Computed values

Formula & Space group & Case & Functional & Remark & Result \\
\hline
cubic AlMo3 & No. 223 & manganese dopant on an aluminum site & r2SCAN & not checked against measurements & solution energy of Mn relative to bulk Mn and bulk Al 1.27 eV \\
cubic AlRu & No. 221 & beryllium dopant on an aluminum site & r2SCAN & not checked against measurements & solution energy of Be relative to bulk Be and bulk Al 1.52 eV \\
hexagonal NbSi2 & No. 180 & silver interstitial defect & RPBE on r2SCAN geometries & not checked against measurements & solution energy of Ag relative to bulk Ag 4.89 eV \\
cubic Al2Au & No. 225 & tin dopant on an aluminum site, Δμ_i ≤ 0 and vacancy E_f ≥ 0 as the only bounds on the rich limits, no limits from other compounds & r2SCAN & not checked against measurements & Sn impurity formation energy in the Au-rich limit, referenced to bulk Sn 0.08 eV; Sn impurity formation energy in the Al-rich limit, referenced to bulk Sn 0.81 eV \\
interstitial Co in amorphous Y2Si2O7 & - & charge state +3, E_F at midgap, averaged over the lowest-energy site of each cell & r2SCAN+rVV10 on r2SCAN geometries & not checked against measurements; a learned potential made the glass & solution energy relative to bulk Co 3.12 eV; solution energy relative to an isolated Co atom -1.77 eV \\
an extra Ni atom in amorphous Nb2O5 & - & charge 0, mean over cells' lowest sites & DD-PBE0 on r2SCAN geometries & not checked against measurements; a learned potential made the glass; charge or spin leaves the guest in some cells; an electronic state is unsure & solution energy relative to an isolated Ni atom -2.57 eV \\
glassy GeSe2 & - & one H2 molecule, guest in the most stable position of one cell, its centre 3.4 Å from the nearest atom of the empty glass, nearest guest–host pair H–Se at 3.24 Å & r2SCAN on r2SCAN+rVV10 geometries & not checked against measurements; a learned potential made the glass & ΔE_sol (free gas → dissolved state, negative if exothermic) -0.02 eV \\
hexagonal TaSi2 & No. 180 & phosphorus interstitial defect, most stable position, P coordination: 4 Si + 4 Ta, P source: P2(g) & PBEsol on rescaled r2SCAN geometries & not checked against measurements & solution energy E_sol excluding zero-point energy 2.82 eV; zero-point-corrected dissolution energy (zero-point term from r²SCAN) 2.86 eV \\
orthorhombic IrSi & No. 62 & hafnium dopant on an iridium site, Δμ_i ≤ 0 and vacancy E_f ≥ 0 as the only bounds on the rich limits, no limits from other compounds & r2SCAN & not checked against measurements & Hf impurity formation energy in the Ir-rich limit, referenced to bulk Hf 0.39 eV; Hf impurity formation energy in the Si-rich limit, referenced to bulk Hf -1.08 eV \\
orthorhombic Ni2Si & No. 62 & phosphorus interstitial defect, most stable site, P takes a site of Si and pushes that atom out, P next to 9 Ni, host Ni/Si displaced off the lattice sites, P taken from P2 gas & RPBE on rescaled r2SCAN geometries & not checked against measurements; the lowest interstitial has a host atom off its site, which may take a high barrier to reach; in the undisturbed crystal it would dissolve less, bind to vacancies more strongly and perhaps move faster & solution energy E_sol excluding zero-point energy 2.43 eV; zero-point-corrected dissolution energy (zero-point term from r²SCAN) 2.48 eV \\
hexagonal Pd2Si & No. 189 & silver dopant on a palladium site, lowest-energy inequivalent site, rich limits bounded by the elemental phases or spontaneous vacancy formation, competing compounds not considered & r2SCAN & not checked against measurements & Ag impurity formation energy in the Pd-rich limit, referenced to bulk Ag 1.03 eV; Ag impurity formation energy in the Si-rich limit, referenced to bulk Ag -0.01 eV \\
interstitial Ir atom in normal-density a-SiO2 generated by bond switching & - & charge state +2, E_F at midgap, averaged over the lowest-energy site of each cell & DD-PBE0 on r2SCAN geometries & not checked against measurements; the glass is a bond-switching model & solution energy relative to an isolated Ir atom -0.29 eV \\